Calculated properties

Within HSE06 on r2SCAN geometries, an O atom (bonded to 2 Ga and 1 Zn; 2.83 Å from the defect) at interstitial H (charge -1; as a hydroxyl; nearest metals Zn at 2.4 Å, Zn at 2.4 Å, Ga at 2.7 Å, In at 3.0 Å and Zn at 3.4 Å) in low-density amorphous InGaZnO4 (5.24 g/cm³) (remark: such values missed their lab check; a learned potential made the glass; metals trap two of the electrons, and in HSE06 such forms are almost never as stable as charge +1; includes a lasting rearrangement of the glass) is found to have a ¹⁷O quadrupole coupling C_Q (eQV_zz/h) of 5.40 MHz.